DFT results

crystal  space group  functional  result
Ag2MoO4 (silver molybdate)  Cm, No. 8  DFT-r2SCAN  electron DOS effective mass 0.97 m₀; effective DOS N_c (T = 300 K) 2.4e+19 cm^-3; gap to the next-higher conduction band 0.81 eV; m_h* 3.7 m₀; hole DOS mass m_dh 6.9 m₀; valence-band effective DOS at room temperature 4.6e+20 cm^-3
Hg3HfSe2Cl6  P-3m1, No. 164  r²SCAN+rVV10  electron DOS effective mass 2.1 m₀; effective DOS N_c (T = 300 K) 7.5e+19 cm^-3; gap to the next-higher conduction band 0.41 eV; m_h* 1.7 m₀; hole DOS mass m_dh 3.6 m₀; valence-band effective DOS at room temperature 1.7e+20 cm^-3
MgHgSi2As4  I-4, No. 82  DFT-r2SCAN  electron DOS effective mass 0.11 m₀; effective DOS N_c (T = 300 K) 9.5e+17 cm^-3; gap to the next-higher conduction band 0.52 eV; m_h* 0.50 m₀; hole DOS mass m_dh 0.64 m₀; valence-band effective DOS at room temperature 1.3e+19 cm^-3
CsPb2CeCl8  P2/m, No. 10  r²SCAN+U  electron DOS effective mass 11 m₀; effective DOS N_c (T = 300 K) 8.6e+20 cm^-3; splitting between the lowest CB and the next like-spin CB 0.00 eV; ΔE from CBM to opposite-spin CBM 0.35 eV; hole DOS mass m_dh 20 m₀; valence-band effective DOS at room temperature 2.2e+21 cm^-3
C4H4N4Cl2  P21/c  r²SCAN+rVV10  electron DOS effective mass 5.4 m₀; effective DOS N_c (T = 300 K) 3.1e+20 cm^-3; gap to the next-higher conduction band 0.00 eV; m_h* 6.6 m₀; hole DOS mass m_dh 9.7 m₀; valence-band effective DOS at room temperature 7.6e+20 cm^-3
K2As3  Fmmm  r²SCAN+rVV10  electron DOS effective mass 2.4 m₀; effective DOS N_c (T = 300 K) 9.2e+19 cm^-3; gap to the next-higher conduction band 0.00 eV; m_h* 0.55 m₀; hole DOS mass m_dh 0.65 m₀; valence-band effective DOS at room temperature 1.3e+19 cm^-3
Rb2AgCuF6  Fm-3m, No. 225  DFT-r2SCAN  electron DOS effective mass 4.9 m₀; effective DOS N_c (T = 300 K) 2.7e+20 cm^-3; splitting between the lowest CB and the next like-spin CB 0.01 eV; m_h* 1.3 m₀; hole DOS mass m_dh 2.7 m₀; valence-band effective DOS at room temperature 1.1e+20 cm^-3
Ba3ScIrO6  R-3c  DFT-r2SCAN  electron DOS effective mass 5.1 m₀; effective DOS N_c (T = 300 K) 2.9e+20 cm^-3; gap to the next-higher conduction band 0.00 eV; m_h* 3.3 m₀; hole DOS mass m_dh 6.4 m₀; valence-band effective DOS at room temperature 4.1e+20 cm^-3
KMnCl4  C2/c, No. 15  r²SCAN+U+rVV10  electron DOS effective mass 6.7 m₀; effective DOS N_c (T = 300 K) 4.3e+20 cm^-3; splitting between the lowest CB and the next like-spin CB 0.00 eV; m_h* 11 m₀; hole DOS mass m_dh 10 m₀; valence-band effective DOS at room temperature 8.5e+20 cm^-3
Hg3In2S6  R3, No. 146  r²SCAN+rVV10  electron DOS effective mass 0.14 m₀; effective DOS N_c (T = 300 K) 1.3e+18 cm^-3; gap to the next-higher conduction band 1.49 eV; m_h* 1.3 m₀; hole DOS mass m_dh 2.1 m₀; valence-band effective DOS at room temperature 7.4e+19 cm^-3
AcCoN3  C2/m, No. 12  DFT-r2SCAN  electron DOS effective mass 4.4 m₀; effective DOS N_c (T = 300 K) 2.3e+20 cm^-3; gap to the next-higher conduction band 0.02 eV; m_h* 2.9 m₀; hole DOS mass m_dh 8.5 m₀; valence-band effective DOS at room temperature 6.2e+20 cm^-3
C10H20ClNO3  Cc, No. 9  r²SCAN+rVV10  electron DOS effective mass 23 m₀; effective DOS N_c (T = 300 K) 2.7e+21 cm^-3; gap to the next-higher conduction band 0.00 eV; m_h* 14 m₀; hole DOS mass m_dh 16 m₀; valence-band effective DOS at room temperature 1.7e+21 cm^-3
Ti3O3N2  Cm, No. 8  DFT-r2SCAN  electron DOS effective mass 3.3 m₀; effective DOS N_c (T = 300 K) 1.5e+20 cm^-3; gap to the next-higher conduction band 0.04 eV; m_h* 1.6 m₀; hole DOS mass m_dh 1.6 m₀; valence-band effective DOS at room temperature 5.1e+19 cm^-3
Li4PtCrO6  C2  DFT-r2SCAN  electron DOS effective mass 2.6 m₀; effective DOS N_c (T = 300 K) 1e+20 cm^-3; splitting between the lowest CB and the next like-spin CB 2.56 eV; ΔE from CBM to opposite-spin CBM 1.74 eV; m_h* 3.9 m₀; hole DOS mass m_dh 2.5 m₀
C10H16FeN6O2  Cc  r²SCAN+rVV10  electron DOS effective mass 8.9 m₀; effective DOS N_c (T = 300 K) 6.7e+20 cm^-3; gap to the next-higher conduction band 0.00 eV; m_h* 15 m₀; hole DOS mass m_dh 7.8 m₀; valence-band effective DOS at room temperature 5.4e+20 cm^-3
RbHf2Br9  P2/c, No. 13  r²SCAN+rVV10  electron DOS effective mass 3.4 m₀; effective DOS N_c (T = 300 K) 1.6e+20 cm^-3; gap to the next-higher conduction band 0.06 eV; m_h* 4.3 m₀; hole DOS mass m_dh 5.0 m₀; valence-band effective DOS at room temperature 2.8e+20 cm^-3
Mn3O4 (manganese(II,III) oxide)  I4_1/a, No. 88  r²SCAN+U  electron DOS effective mass 5.0 m₀; effective DOS N_c (T = 300 K) 2.8e+20 cm^-3; splitting between the lowest CB and the next like-spin CB 0.02 eV; m_h* 11 m₀; hole DOS mass m_dh 12 m₀; valence-band effective DOS at room temperature 1.1e+21 cm^-3
MgAlH5  C2221  DFT-r2SCAN  electron DOS effective mass 0.80 m₀; effective DOS N_c (T = 300 K) 1.8e+19 cm^-3; gap to the next-higher conduction band 0.86 eV; m_h* 1.1 m₀; hole DOS mass m_dh 1.8 m₀; valence-band effective DOS at room temperature 6.1e+19 cm^-3
Li3Ca2USe6  C2/m, No. 12  DFT-r2SCAN  electron DOS effective mass 14 m₀; effective DOS N_c (T = 300 K) 1.3e+21 cm^-3; splitting between the lowest CB and the next like-spin CB 0.00 eV; hole DOS mass m_dh 25 m₀; valence-band effective DOS at room temperature 3.1e+21 cm^-3; VB1–VB2 splitting in the spin channel of the VBM 0.23 eV
Li3(NH)(NH2)  Pm, No. 6  DFT-r2SCAN  electron DOS effective mass 0.50 m₀; effective DOS N_c (T = 300 K) 8.9e+18 cm^-3; gap to the next-higher conduction band 2.12 eV; m_h* 2.0 m₀; hole DOS mass m_dh 5.0 m₀; valence-band effective DOS at room temperature 2.8e+20 cm^-3
BaNdFe2O5  P4/mmm, No. 123  r²SCAN+U  electron DOS effective mass 8.2 m₀; effective DOS N_c (T = 300 K) 5.9e+20 cm^-3; splitting between the lowest CB and the next like-spin CB 0.47 eV; m_h* 1.8 m₀; hole DOS mass m_dh 7.5 m₀; valence-band effective DOS at room temperature 5.2e+20 cm^-3
Fr5ReO6  C2/m, No. 12  DFT-r2SCAN  electron DOS effective mass 0.41 m₀; effective DOS N_c (T = 300 K) 6.6e+18 cm^-3; gap to the next-higher conduction band 0.59 eV; m_h* 6.7 m₀; hole DOS mass m_dh 10 m₀; valence-band effective DOS at room temperature 8.5e+20 cm^-3
V9Sb7O32  P-1  r²SCAN+U  electron DOS effective mass 5.5 m₀; effective DOS N_c (T = 300 K) 3.2e+20 cm^-3; splitting between the lowest CB and the next like-spin CB 0.01 eV; m_h* 12 m₀; hole DOS mass m_dh 6.7 m₀; valence-band effective DOS at room temperature 4.4e+20 cm^-3
VO(AsO4) (vanadyl arsenate)  Cc, No. 9  DFT-r2SCAN  electron DOS effective mass 3.5 m₀; effective DOS N_c (T = 300 K) 1.6e+20 cm^-3; gap to the next-higher conduction band 0.12 eV; m_h* 3.4 m₀; hole DOS mass m_dh 6.3 m₀; valence-band effective DOS at room temperature 4e+20 cm^-3